First-principles data

r²SCAN predicts that ZnAuTi2 (Pmmm) has a unscreened plasma energy of free electrons of 4.30 eV, a least unscreened plasma energy over polarisations of 3.45 eV, a lowest plasmon of 13.58 eV, a plasmonic quality −ε1/ε2 at 633 nm of 0.02, a sunlight absorbed by an opaque piece of 41 % and a daylight through a 10 nm film of 27 %.
r²SCAN predicts that Ni6Ca2P5 (I4/mmm) has a states at the Fermi level of 0.53 per eV per atom.
r2SCAN with spin–orbit coupling gives C15H22O (P21) a valence spin splitting of 0.00 meV and a conduction spin splitting of 0.00 meV.
HSE predicts that SnAgLa3Se7 (P63) has a calculated band gap of 2.22 eV.
r²SCAN predicts that AlLi5S4 (P21/m) has a gap slope with pressure of -35.1 meV/GPa, a calculated gap slope with log volume of 1.28 eV, a calculated least direct gap slope with log volume of -0.52 eV and a hydrostatic bulk modulus of 36.3 GPa.
r2SCAN+U+rVV10 predicts that SrCoI4 (I41/amd) has a mean Bader charge (Sr) of 1.57 e, a mean Bader charge (Co) of 0.91 e and a mean Bader charge (I) of -0.62 e.
r²SCAN predicts that Ir2MoV (P4/mmm) has an absorption of a small sphere in water (400 to 700 nm) of 7.9 μm²/μm³ and an absorption of a small sphere in water (700 to 1350 nm) of 4.0 μm²/μm³.
r2SCAN+rVV10 gives PdAuTe4 (C2/m) a mean Bader charge (Pd) of -0.15 e, a mean Bader charge (Au) of -0.30 e and a mean Bader charge (Te) of 0.11 e.
r²SCAN gives GaYGe (I41md) an interband ε2 (3 eV) of 13 and an interband ε2 (5 eV) of 9.7.
r²SCAN predicts that IrNi4Ti5 (P4/mmm) has a states at the Fermi level of 0.78 per eV per atom.
r2SCAN+rVV10 predicts that CsCoRhSe3 (P21/m) has an electron density of states mass of 5.7 m_e, an effective density of conduction states at 300 K of 3.4e+20 per cm³, a distance to the next conduction band of its spin of 0.04 eV, a hole mass of 3.1 m_e, a hole density of states mass of 4.1 m_e and an effective density of valence states at 300 K of 2e+20 per cm³.
r2SCAN+U+rVV10 gives CsTiBr3 (C2/m) a mean Bader basin volume (Cs) of 38.4 Å³, a mean Bader basin volume (Ti) of 12.4 Å³ and a mean Bader basin volume (Br) of 36.8 Å³.
r²SCAN gives Sn2Au2Sr (C2/m) an interband ε2 (3 eV) of 13 and an interband ε2 (5 eV) of 5.2.
r2SCAN with spin–orbit coupling predicts that SnCs2Te3O12 (R-3m) has a valence spin splitting of 0.00 meV, a valence spin splitting coefficient α of 0.00 eV Å, a conduction spin splitting of 0.00 meV and a conduction spin splitting coefficient α of 0.00 eV Å.
r²SCAN predicts that Al2Zn2Cu3 (R-3m) (remark: metallic, and in good metals electrons carry most of the heat) has a bulk over shear modulus of 2.61, a longitudinal sound speed of 5.28 km/s, a transverse sound speed of 2.66 km/s, a mean sound speed of 2.98 km/s, a Debye temperature of 370 K and a minimum lattice thermal conductivity of 1.0 W/(m K).
r2SCAN+rVV10 predicts that Ba6As2SeS (P21/c) has an energy above hull of 90 meV/atom, a cohesive energy of 4.10 eV/atom and a density of 4.63 g/cm³.
r²SCAN gives MgAs4 (P41212) a bulk modulus of 49 GPa.
HSE predicts that C8H12CuN4O6V2 (P21/c) has a calculated least direct gap of 3.10 eV.
HSE predicts that KNaCeCl6 (P-31c) has a calculated least direct gap of 3.31 eV and a calculated band gap with spin-orbit coupling of 3.22 eV.
r²SCAN gives AlZnPt2Co2Ti2 (P-4m2) a log moment slope with log volume of 0.71 and a hydrostatic bulk modulus of 187 GPa.
r²SCAN gives RhPd2Bi4 (C2/m) a reflectance (450 nm) of 58 %, a reflectance (550 nm) of 63 %, a reflectance (633 nm) of 67 % and a reflectance (650 nm) of 68 %.
r²SCAN gives the 193Ir Mössbauer spectrum of Ir2Rh3W (Pmmn) an isomer shift against Ir metal (Ir) of 0.61 mm/s.
r²SCAN predicts that VIrPdO6 (P-31c) has a mean Bader basin volume (Pd) of 11.4 Å³, a mean Bader basin volume (Ir) of 11.6 Å³, a mean Bader basin volume (V) of 6.2 Å³ and a mean Bader basin volume (O) of 10.5 Å³.
r2SCAN+rVV10 gives AmRb2Cl5 (Pnma) a net magnetic moment of 0.75 μB/atom.